Calculated properties

formula; symmetry; case; method; remark; result
Sc2IrCu; P4/mmm; neutral Ir vacancy, 32-atom cell, from the pure elements; optB88-vdW; doubtful: it includes the strain energy of another functional's geometry; energy of formation 2.65 eV
tetragonal WMoGeSi3; #123; neutral Ge-on-Mo antisite, 48-atom cell; HISS; -; DOS within ~0.4 eV of EF 0.134 states/eV per atom
rhombohedral Y4RuIr2; #166; neutral H in an interstitial position, 28-atom cell, from the pure elements; SOGGA11; doubtful: it includes the strain energy of another functional's geometry; energy of formation -0.37 eV
tetragonal Ba2Pt5Si; #107; -; r2SCAN+rVV10; -; DOS within ~0.4 eV of EF 0.334 states/eV per atom
trigonal SnGe4Si7; #156; neutral Sn self-interstitial, 36-atom cell, from the pure elements; GGA-PBEsol; -; energy of formation 2.46 eV
MgHfAs2; -; thin (11-20)-oriented layer, about 8 Å thick (on the ordered crystal's own axes); TASK; -; conduction band minimum below the vacuum level 3.83 eV
cubic Rb2SeCl6; #225; W dopant on a Se site, 1 in 4; GGA-PBEsol; -; substitution energy E_sub -1.88 eV
Cs5HF4; I4/m; neutral Cs vacancy (next to 4 F and 2 H), 30-atom cell; GGA-PBEsol; -; "average outward breathing displacement of the defect's nearest neighbours 0.322 Å; maximum host-atom displacement 0.331 Å"